crystal & symmetry & case & functional & remark & result \\
\hline
amorphous InGaZnO4 of low density (5.53 g/cm³) & - & In atom (with a share of the trapped electrons; neighbours O at 2.11, 2.25, 2.34 and 2.50 Å; nearest metal In at 3.25 Å; 2.19 Å from the defect) at an O vacancy (charge 0; the missing O was bonded to 1 In, 1 Ga and 1 Zn; nearest metals Zn at 2.2 Å, In at 2.2 Å, Ga at 2.6 Å, Zn at 3.2 Å and Zn at 3.3 Å) & DFT-r2SCAN & such values missed their lab check, which had only other elements; a learned potential made the glass; it may ionize in a larger cell & quadrupole coupling C_Q of ¹¹⁵In -267 MHz; field-gradient asymmetry η 0.37 \\
the aqueous cleavage of the Ga-P bond of Ga(OH)2(H2O)-PH2 (a cluster model of GaP) by water & - & 2 further explicit waters, in pure water, hydrolysis & DLPNO-CCSD(T)/CBS//B3LYP-D4 plus ωB97M-V/SMD solvation & this method missed its lab check; the change with temperature is unreliable; the metal has fewer neighbors than in many solids, so may react far more easily than its film; the metal may hold too few waters; ωB97M-V's barriers on metals are below measured ones & log10 of the Eyring rate per bond in s⁻¹ (80 °C, in pure water) 0.1; log10 of the Eyring rate per bond in s⁻¹ (160 °C, in pure water) 0.7 \\
CF$_4$ adsorbed on silanol-terminated α-cristobalite SiO$_2$(101), 4.9 single (non-geminal) silanols per nm² & - & coverage 0.61 per nm², intact & r2SCAN+rVV10 & - & shortest nonbonded distance from adsorbate F to surface Si 3.30 Å; largest change in C-F bond length on adsorption 0.001 Å \\
Mo dissolved interstitially in amorphous silicon nitride SiN:H with 20% H & - & charge +1, Fermi level at mid-gap, mean over cells' lowest sites & DFT-r2SCAN & not checked against measurements; the glass is a bond-switching model & solution energy (against bulk Mo) 2.89 eV; solution energy (against a free Mo atom) -2.72 eV \\
amorphous HfO$_2$ film surface with an areal OH density of 6.7/nm² & - & MoCl5 adsorbed on a full inhibitor layer of acetic acid (bound by AcOH + OH* → C2H3O2* + H2O; 6.7 per nm²), less one molecule per cell,, 1.19 nm² cell, gas at 10 Pa & transition-state theory on optB88-vdW//r2SCAN+rVV10 & not checked against measurements; one patch of a glass that a learned potential made; with estimated vibrations & log10 of the equilibrium fractional coverage by the intact molecule, ignoring reactions (400 °C) -4.3 \\
bare Cu(111) & - & inhibitor layer of trimethoxy(phenyl)silane (bound by SiPh(OMe)3 → SiC9H13O3* + ½ H2), 1.48 nm² cell & RPBE//r2SCAN+rVV10 & r2SCAN+rVV10 missed its lab check on layers' densities and losses; this layer may not form & reaction energy per added molecule (from 0 to 0.7 per nm²) 2.21 eV; reaction energy per added molecule (from 0.7 to 1.3 per nm²) 2.21 eV \\
hydroxylated ZrO$_2$($\bar{1}$11) in the monoclinic phase, with 4.5 bridging OH/nm² & - & reaction OH* + aniline → NHPh* + H2O, 1.33 nm² cell, gas at 10 Pa & transition-state theory on ωB97M-V//r2SCAN+rVV10 & r2SCAN+rVV10 missed its lab check on sticking probabilities; includes a rearrangement of the surface & Arrhenius activation energy of the reaction from the adsorbed state (250 °C) 0.40 eV; log10 of the rate constant of the reaction from the adsorbed state in s⁻¹ (250 °C) 8.6 \\
Ru & Fm-3m & cleavage on the (110) plane, cut between atomic planes 1.34 Å apart & RPBE on rescaled r2SCAN geometries & not checked against measurements & relaxed work of separation (both faces together, in the 1×1 cell) 5.13 J/m²; rigid work of separation (both faces together, unrelaxed) 5.58 J/m²; peak traction (in rigid separation, estimated at r2SCAN's peak opening) 34.0 GPa \\
a-Si$_3$N$_4$ with 4.3 F/nm² and 4.3 NH/nm² & - & reaction F* + BuSH → SBu* + HF (BuSH = butanethiol), 1.16 nm² cell, gas at 10 Pa & transition-state theory on ωB97M-V//r2SCAN+rVV10 & r2SCAN+rVV10 missed its lab check on sticking probabilities; its edge-sharing tetrahedra may be unusually reactive; one patch of a glass that a learned potential made; the slab has a lower form & log10 of the net rate per site in s⁻¹, ignoring competing reactions (150 °C) -16.4; log10 of the net rate per site in s⁻¹, ignoring competing reactions (250 °C) -13.5; log10 of the net rate per site in s⁻¹, ignoring competing reactions (350 °C) -11.6; log10 of the net rate per site in s⁻¹, ignoring competing reactions (450 °C) -10.1 \\
amorphous In-Ga-Zn oxide (In:Ga:Zn = 2:1:2) & - & In atom (bonded to 6 O; 3.55 Å from the defect) at an O vacancy holding two H (charge 0; as two H on metals; the missing O was bonded to 3 In and 1 Ga; nearest metals Ga at 1.9 Å, In at 2.3 Å, In at 2.6 Å, In at 2.6 Å and Ga at 3.3 Å) & LAK on r2SCAN geometries & such values missed their lab check, which had only other elements; a learned potential made the glass & quadrupole coupling C_Q of ¹¹⁵In -82 MHz \\
freestanding monolayer h-BN with adsorbed Si$_2$Cl$_6$ & - & coverage 0.74 per nm², intact & ωB97M-V//r2SCAN+rVV10 & not checked against measurements & adsorption energy (negative if bound) -0.57 eV \\
gaseous Mn(O2CH)2⁻ & - & septet, anion of: bis(formato)manganese & ωB97X-D3(BJ) & a ground state's spin is unsure & zero-point energy 1.248 eV \\
MoCl$_5$(ads) → MoCl$_4$(ads) + Cl(ads) on Mo(110) at an O precoverage of 6.2 nm⁻² & - & 1.12 nm² cell & harmonic transition-state theory on optB88-vdW//rev-vdW-DF2 & the same calculation in rev-vdW-DF2 missed its lab check on clean surfaces' barriers; the saddle has no imaginary mode on a rigid slab; the layer rearranges into a higher form than its reference, and a lower one may exist; may be too fast, as any rise to the separated fragments isn't counted & log10 of the reaction probability per collision from the gas (300 °C, if the layer doesn't block it) 0.0 \\
gaseous WI5 & - & - & PBE0-D3(BJ) & - & shortest W-I distance (centre to ligand) 2.547 Å; longest W-I distance (centre to ligand) 2.655 Å; intrinsic atomic orbital charge on the central W 0.69 e; Bader charge on the central W 1.46 e \\
gas-phase reaction Mo(cyclo[CH2CHCHCHCHCHCH])(CO)2 + HOSiH2OSiH2OH → MoH(cyclo[CH2CHCHCHCHCHCH])(OSiH2OSiH2OH)(CO)2 & - & second reactant: a molecular model of a pair of neighbouring silanols; surface modeled: silica & ωB97M-V//ωB97X-D3(BJ) & - & Eckart tunneling factor at the highest transition state (100 °C) 1; Eckart tunneling factor at the highest transition state (200 °C) 1; Eckart tunneling factor at the highest transition state (300 °C) 1; Eckart tunneling factor at the highest transition state (400 °C) 1 \\
reaction Co(iPr-dad)* → Co(CH3CH(CH3)NCHCNCH(CH3)CH3)* + H* on Co/Si-terminated CoSi(100) & - & iPr-dad: 1,4-diisopropyl-1,4-diazabutadiene & rev-vdW-DF2 & the program warned about an electronic state & C-H distance in the transition state (breaking bond) 1.60 Å; magnitude of the transition state's imaginary frequency (rigid slab) 731 cm-1; net Bader charge on the adsorbate in the transition state -1.08 e; zero-point correction to the forward barrier -0.18 eV \\
charge-compensated Y/Si co-doped polar orthorhombic HfO$_2$ (Pca2_1) with Y on 6.25% and Si on 3.12% of cation sites and vacancies on 1.56% of O sites & - & stress-free, one quasi-random Hf29Y2SiO63 cell, single domain, axis 1 the long one and 3 along the polarization as counted from fluorite & DFT (LDA) & not checked against measurements & piezoelectric constant e33 -0.83 C/m²; piezoelectric constant e31 -0.54 C/m²; piezoelectric constant e32 -0.91 C/m²; piezoelectric constant e15 0.13 C/m²; piezoelectric constant e24 0.78 C/m² \\
amorphous Al$_2$O$_3$ film surface with an areal OH density of 7.2/nm² & - & reaction [C2H2N3]* + Mo(CO)6 → [C2H2N3]Mo(CO)5* + CO at a full inhibitor layer of 1,2,4-triazole (bound by triazole + OH* → C2H2N3* + H2O; 2.7 per nm²), 1.11 nm² cell, gas at 10 Pa & transition-state theory on optB88-vdW//r2SCAN+rVV10 & not checked against measurements; an unconfirmed saddle; one patch of a glass that a learned potential made; the slab has a lower form; with estimated vibrations & log10 of the net rate per site in s⁻¹, ignoring competing reactions (150 °C) -9.7; log10 of the net rate per site in s⁻¹, ignoring competing reactions (250 °C) -7.8; log10 of the net rate per site in s⁻¹, ignoring competing reactions (350 °C) -6.5 \\
Ru_ad on free-standing ML 2H-MoS$_2$ & - & - & DFT-HSE06 & a hybrid suits the metal reservoir poorly; not checked against measurements & formation energy when neutral (from hcp Ru) 3.35 eV \\
amorphous In-Ga-Zn oxide (In:Ga:Zn = 3:1:1) & - & O atom (bonded to 2 In and 1 Ga; 3.01 Å from the defect) at interstitial H (charge -1; as a hydroxyl; nearest metals In at 2.4 Å, In at 2.5 Å, In at 2.9 Å, Ga at 2.9 Å and Ga at 3.3 Å) & DFT-r2SCAN & not checked against measurements; a learned potential made the glass; metals trap two of the electrons, and in HSE06 such forms are almost never as stable as charge +1; without the cell's charged background, about 0.2 eV higher per unit of positive charge; with the core hole its sign may differ & initial-state O 1s binding-energy shift (relative to its element's mean in the defect-free film) 0.09 eV; initial-state O 1s binding-energy shift (relative to the same atom without the defect) 0.05 eV \\
Si(110), with one H on each top Si atom & - & etch step (*Si)(*SiH)2Si(OH) + H2O(g) → (*SiH)2Si(OH)2 + *SiH (H2O breaking the Si-Si back bond), 1.25 nm² cell & RPBE//r2SCAN+rVV10 & not checked against measurements & adsorption energy before reaction (negative if bound) -0.15 eV; reaction energy (from the separated reactants to the product) -0.15 eV \\
an N vacancy near the interface of SiO2 on GaN(1-100) & - & 3.4 Å into the GaN from interface 2, at a site bonded to 4 Ga & DFT-HSE06 & one site in one model; this method missed its lab check & transition level above valence band of GaN (+3/+1) 0.56 eV; transition level below conduction band of GaN (+3/+1) 2.65 eV; transition level above valence band of amorphous SiO2 (+3/+1) 1.83 eV; transition level below conduction band of amorphous SiO2 (+3/+1) 5.64 eV; transition level above valence band of GaN (+1/0) 2.94 eV; transition level below conduction band of GaN (+1/0) 0.27 eV \\
clean (101) surface of anatase TiO$_2$ & - & etch step *OH + *OH → *O + H2O(g) (H2O forming from OH and a neighbouring OH; once the site has reacted with 2 HCl), 1.16 nm² cell & transition-state theory on ωB97M-V//r2SCAN+rVV10 & not checked against measurements; the initial surface may have a lower form; the products lie above the transition state & log10 of the rate constant of crossing the barrier in s⁻¹ (25 °C) -2.8; log10 of the rate constant of crossing the barrier in s⁻¹ (250 °C) 3.7; log10 of the rate constant of crossing the barrier in s⁻¹ (600 °C) 7.1 \\
1.85 at.% Sb-substituted Si (Fd-3m, impurity density 9.2×10²⁰ cm⁻³) & - & periodic array of neutral dopants, at the undoped r2SCAN lattice & DFT-r2SCAN & not checked against measurements & calculated change in the band gap from the dopants' lattice strain alone 0.015 eV \\
planar-constrained hexagonal h-GaN with 16.7% of the cations replaced by Y & - & clamped to the wurtzite phase's (0001) plane at +2% biaxial strain, one quasi-random Ga40Y8N48 cell & DFT (LDA) & not checked against measurements & energy relative to the wurtzite film 351.6 meV per formula unit \\
Nb(110) bearing 7.3 terrace F per nm² & - & etch step *NbO + *F → NbOF(g) (the Nb is an adatom, and takes F from the terrace), 1.23 nm² cell & transition-state theory on rev-vdW-DF2//r2SCAN+rVV10 & not checked against measurements; its electronic state is in doubt; the products lie above the transition state & log10 of the rate constant of crossing the barrier in s⁻¹ (25 °C) 7.4; log10 of the rate constant of crossing the barrier in s⁻¹ (250 °C) 9.8; log10 of the rate constant of crossing the barrier in s⁻¹ (600 °C) 11.2 \\
amorphous In-Ga-Zn-O (In:Ga:Zn = 2:1:3) & - & In atom (bonded to 5 O; to 4 O without the defect; 3.79 Å from the defect) at interstitial H (charge -1; as H on metal; nearest metals Zn at 1.6 Å, Zn at 1.9 Å, Zn at 2.8 Å, Zn at 3.0 Å and In at 3.1 Å) & DFT-r2SCAN & not checked against measurements; a learned potential made the glass; the structure isn't a minimum in HSE06; usually not the lowest form at this charge; without the cell's charged background, about 0.2 eV higher per unit of positive charge; with the core hole its sign may differ & initial-state In 1s binding-energy shift (relative to its element's mean in the defect-free film) 0.19 eV; initial-state In 1s binding-energy shift (relative to the same atom without the defect) -0.21 eV \\
tetragonal (P42/nmc) ZrO$_2$ doped with La on 6.25% of the cation sites, with compensating vacancies on 1.56% and uncompensated vacancies on 3.12% of the O sites & - & stress-free, one quasi-random Zr30La2O61 cell & DFT-PBEsol & not checked against measurements & shortest edge of the pseudocubic cell 5.098 Å; middle edge of the pseudocubic cell 5.104 Å; longest edge of the pseudocubic cell 5.188 Å \\
gaseous InEt2 & - & - & PBE0-D3(BJ) & - & In-C distance (centre to ligand) 2.220 Å; intrinsic atomic orbital charge on the central In 0.57 e; Bader charge on the central In 0.73 e \\
a-Al$_2$O$_3$ between two TiN(001) contacts (5.2 extra O/nm²) & - & O vacancy (3.8 Å into the amorphous Al2O3 from the electrode's outer plane; nearest its centre are Al at 2.1 Å, O at 2.4 Å and O at 2.4 Å) in a stack & PBEsol on r2SCAN geometries & atoms' shifts narrowly missed their lab check; one small model of the interface; the stack has a lower, rebuilt form & initial-state Al 2p binding-energy shift caused by the defect (one atom 2.7 Å from the defect's centre) 0.55 eV; initial-state O 1s binding-energy shift caused by the defect (one atom 2.8 Å from the defect's centre, the lower in value of 2 sorts there) -0.94 eV; initial-state O 1s binding-energy shift caused by the defect (one atom 2.8 Å from the defect's centre, the higher in value of 2 sorts there) 0.36 eV; initial-state Al 2p binding-energy shift caused by the defect (one atom 2.8 Å from the defect's centre) 0.09 eV; initial-state O 1s binding-energy shift caused by the defect (one atom 2.9 Å from the defect's centre, the lower in value of 2 sorts there) 0.15 eV; initial-state O 1s binding-energy shift caused by the defect (one atom 2.9 Å from the defect's centre, the higher in value of 2 sorts there) 0.32 eV \\
orthorhombic antipolar polymorph of Hf$_{0.5}$Zr$_{0.5}$O$_2$ with Pbca symmetry & - & clamped to the polar phase's (111) plane at -1% biaxial strain, in its own lowest orientation, one quasi-random Hf16Zr16O64 cell & DFT-r2SCAN & not checked against measurements & energy relative to the polar Pca21 film -16.3 meV per formula unit \\
5-layer stack of WS2 in AbA BcB CaC AcA CaC stacking & - & sites lettered from the bottom, anions in capitals & r2SCAN+rVV10 & not checked against measurements & conduction band minimum relative to the vacuum above (at 0.53 of the way from Γ to K) -4.103 eV; share of the conduction band minimum on layer 1 from the bottom 16 %; share of the conduction band minimum on layer 2 from the bottom 28 %; share of the conduction band minimum on layer 3 from the bottom 27 %; share of the conduction band minimum on layer 4 from the bottom 21 %; share of the conduction band minimum on layer 5 from the bottom 7 % \\